Computed values

Q: What does r2SCAN meta-GGA give for KYAl8 (space group C2/m, monoclinic)?
A: The density of states within about 0.2 eV of the Fermi energy is 0.240 states/eV per atom.